Si diffusion along the Σ3 (112)[1-10] symmetric tilt grain boundary in fcc Rh | PBEsol (remark: the same calculation in r2SCAN missed its lab check) | segregation energy from its most stable site in bulk Rh (negative if bound) -0.42 eV
amorphous multicomponent oxide with In, Ga and Zn cations in a mole ratio of 2:1:3, O atom (bonded to 1 In, 1 Ga and 2 Zn; 2.87 Å from the defect) at an O vacancy holding two H (charge 0; as two H on metals; the missing O was bonded to 3 In and 1 Zn; nearest metals In at 2.0 Å, Zn at 2.3 Å, In at 2.5 Å, In at 2.5 Å and Zn at 2.6 Å) | HSE06 on r²SCAN geometries (remark: such values missed their lab check; a learned potential made the glass) | quadrupole coupling C_Q of ¹⁷O -2.06 MHz
one Cs atom on free-standing graphene with a divacancy whose 4 rim atoms are replaced by N and O in turn, at the transition state for passing through | r²SCAN+rVV10 | shortest Cs-O distance 2.71 Å | deformation energy of the sheet 5.34 eV
amorphous multicomponent oxide with In, Ga and Zn cations in a mole ratio of 2:3:1, O atom (bonded to 3 In; to 4 In without the defect; 3.41 Å from the defect) at an O vacancy (charge 0; the missing O was bonded to 1 In and 2 Ga; nearest metals Ga at 1.6 Å, In at 1.7 Å, Ga at 2.8 Å, Ga at 3.2 Å and Ga at 3.6 Å) | r²SCAN (remark: such values missed their lab check; a learned potential made the glass; includes a lasting rearrangement of the glass) | quadrupole coupling C_Q of ¹⁷O 1.91 MHz | field-gradient asymmetry η 0.62